Simulation summary

monoclinic Hf<sub>2</sub>V<sub>2</sub>CN<sub>3</sub> (C2/m), +1% biaxial strain in the (100) plane; MACE-MPA-0 (machine-learned potential); elastic strain energy: 2.609 meV atom⁻¹; average in-plane stress (tensile positive): 3.925 GPa
hexagonal Ce<sub>2</sub>NiSi<sub>3</sub> (P-6m2), -1.5% uniaxial strain along [11-20]; SevenNet-l3i5 (machine-learned potential); elastic strain energy: 1.361 meV atom⁻¹; tension-positive uniaxial stress: -1.492 GPa